Simulation summary

With r²SCAN, we obtain for Ni2SnS4 (space group Cmmm) a maximum on-site magnetic moment of 1.31 μB, a saturation magnetization of 0.00 T and an energy advantage of parallel spin alignment over the best alternative arrangement of -317 meV per magnetic atom.
With r²SCAN, we obtain for Ti3V3BP2 (space group P-62m) a maximum on-site magnetic moment of 0.72 μB, a saturation magnetization of 0.25 T, an absolute spin polarisation at the Fermi level of 51 % and an energy advantage of parallel spin alignment over the best alternative arrangement of 25 meV per magnetic atom.
Calculations on EuHg (space group Pm-3m) with r²SCAN yield a maximum on-site magnetic moment of 6.94 μB, a saturation magnetization of 0.00 T, an absolute spin polarisation at the Fermi level of 0.0 % and an energy advantage of parallel spin alignment over the best alternative arrangement of -41 meV per magnetic atom.
With r2SCAN+rVV10, we obtain for CrRuP4 (space group P2/m) a maximum on-site magnetic moment of 2.08 μB, a saturation magnetization of 0.00 T and an energy advantage of parallel spin alignment over the best alternative arrangement of -162 meV per magnetic atom.
Calculations on NbCo4Al3Ge (space group R3m) with r²SCAN yield a maximum on-site magnetic moment of 0.91 μB, a saturation magnetization of 0.04 T, an absolute spin polarisation at the Fermi level of 49 % and an energy advantage of parallel spin alignment over the best alternative arrangement of -27 meV per magnetic atom.
Calculations on CeTa2O6 (space group C2/m) with PBE yield a maximum on-site magnetic moment of 0.88 μB, a saturation magnetization of 0.09 T, an absolute spin polarisation at the Fermi level of 80 % and an energy advantage of parallel spin alignment over the best alternative arrangement of 0.0 meV per magnetic atom.
Calculations on Cs2KFe2S4 (space group C2/m) with r²SCAN yield a maximum on-site magnetic moment of 3.34 μB, a saturation magnetization of 0.00 T and an energy advantage of parallel spin alignment over the best alternative arrangement of -210 meV per magnetic atom.
Calculations on Ba2YCu2CoO7 (space group Pmmm) with r²SCAN yield a maximum on-site magnetic moment of 2.01 μB, a saturation magnetization of 0.00 T, an absolute spin polarisation at the Fermi level of 0.0 % and an energy advantage of parallel spin alignment over the best alternative arrangement of -8 meV per magnetic atom.
With r²SCAN, we obtain for BaCoO2 (space group C2/c) a maximum on-site magnetic moment of 2.15 μB, a saturation magnetization of 0.00 T and an energy advantage of parallel spin alignment over the best alternative arrangement of -135 meV per magnetic atom.
With r2SCAN+rVV10, we obtain for NaLiCoS2 (space group P3m1) a maximum on-site magnetic moment of 2.31 μB, a saturation magnetization of 0.00 T and an energy advantage of parallel spin alignment over the best alternative arrangement of -65 meV per magnetic atom.
With HSE06, we obtain for Rb2CoO3 (space group Cmme) a maximum on-site magnetic moment of 2.96 μB, a saturation magnetization of 0.00 T and an energy advantage of parallel spin alignment over the best alternative arrangement of -253 meV per magnetic atom.
Calculations on Sr3MnFeO7 (space group I4mm) with r2SCAN+U (remark: the magnetic order is undecided) yield a maximum on-site magnetic moment of 3.44 μB, a saturation magnetization of 0.55 T, an absolute spin polarisation at the Fermi level of 100 % and an energy advantage of parallel spin alignment over the best alternative arrangement of 3 meV per magnetic atom.